{"compound": "gas-phase reaction Al(CH3)ClF → Al(CH3)F + Cl", "method": "a collision-limit estimate on ωB97M(2)//PBE0-D3(BJ) with Lindemann falloff", "remark": "not checked against measurements", "log10 of the upper-bound first-order rate constant (s⁻¹) at 300 °C under 100 Pa of N2": -28.8}
{"compound": "gas-phase reaction SiI3N(CH3)2 → SiI3NCH3 + CH3", "method": "a collision-limit estimate on r²SCAN-D4//PBE0-D3(BJ) with Lindemann falloff", "remark": "not checked against measurements; a structure keeps a stray imaginary mode", "log10 of the upper-bound first-order rate constant (s⁻¹) at 300 °C under 100 Pa of N2": -9.3}
{"compound": "gas-phase reaction MoO2(acac)2 → MoO2(acac) + acac", "system": "acac: acetylacetonate", "method": "a collision-limit estimate on CCSD(T)//PBE0-D3(BJ) with Lindemann falloff", "remark": "not checked against measurements", "log10 of the upper-bound first-order rate constant (s⁻¹) at 300 °C under 100 Pa of N2": -7.8}
{"compound": "gas-phase reaction AlH2(acac) → AlH2 + acac", "system": "acac: acetylacetonate", "method": "a collision-limit estimate on PBE0-D3(BJ) with Lindemann falloff", "remark": "not checked against measurements", "log10 of the upper-bound first-order rate constant (s⁻¹) at 300 °C under 100 Pa of N2": -30.5}